Computed values

| Compound | Space group | Theory | Result | experimental value |
|---|---|---|---|---|
| YIr4B4 | P42/n | DFT-r2SCAN | D$_{calc}$ 13.07 g/cc; E$_{coh}$ 7.00 eV atom⁻¹; total DOS at the Fermi energy 0.24 per eV per atom | - |
| AgCoCrS$_{3}$ | P3m1 | DFT-r2SCAN | D$_{calc}$ 4.79 g/cc; ΔE vs. competing phases 51 meV/atom; E$_{coh}$ 3.96 eV atom⁻¹ | - |
| Cl$_{3}$O$_{3}$S$_{2}$ | P$\bar{1}$ | r2SCAN+D4 | D$_{calc}$ 2.20 g/cc; ΔE vs. competing phases 134 meV/atom | - |
| Nb2GaC MAX phase | P63/mmc | DFT-r2SCAN | D$_{calc}$ 7.69 g/cc; ΔE vs. competing phases -18 meV/atom; E$_{coh}$ 6.43 eV atom⁻¹; total DOS at the Fermi energy 0.43 per eV per atom | density = 7.73 g/cm³ (theoretical density from lattice parameters) |
| Al$_{2}$Be$_{2}$Fe | I4/mmm | DFT-PBE | D$_{calc}$ 3.57 g/cc; ΔE vs. competing phases 386 meV/atom; E$_{coh}$ 3.73 eV atom⁻¹; total DOS at the Fermi energy 0.40 per eV per atom | - |
| CrF$_{6}$Rb | R$\bar{3}$ | r2SCAN+U | D$_{calc}$ 3.49 g/cc; ΔE vs. competing phases -53 meV/atom | - |
| Ta4IrB4 | C2/m | DFT-PBE | D$_{calc}$ 15.09 g/cc; ΔE vs. competing phases 40 meV/atom; E$_{coh}$ 7.96 eV atom⁻¹; total DOS at the Fermi energy 0.32 per eV per atom | - |
| h-FeO$_{3}$Y | P6$_{3}$/mmc | r2SCAN+U | D$_{calc}$ 5.07 g/cc; ΔE vs. competing phases 42 meV/atom | FeO3Y (perovskite, Pnma): density = 5.667 g/cm³ (from unit-cell volume) |
| BaCaSi | Pnma | DFT-r2SCAN | D$_{calc}$ 3.44 g/cc; ΔE vs. competing phases -39 meV/atom; E$_{coh}$ 3.46 eV atom⁻¹ | - |
| Pa$_{2}$Ru$_{2}$Sn | Cmmm | DFT-r2SCAN | D$_{calc}$ 11.97 g/cc; ΔE vs. competing phases -32 meV/atom; E$_{coh}$ 6.35 eV atom⁻¹; total DOS at the Fermi energy 0.76 per eV per atom | - |
| FeO$_{4}$Sr$_{2}$ | I4/mmm | DFT-r2SCAN | D$_{calc}$ 5.37 g/cc; ΔE vs. competing phases -22 meV/atom; E$_{coh}$ 5.33 eV atom⁻¹; total DOS at the Fermi energy 0.11 per eV per atom | - |
| F$_{9}$Na$_{2}$Ni$_{2}$ | R3 | r2SCAN+U | D$_{calc}$ 3.61 g/cc; ΔE vs. competing phases 102 meV/atom | - |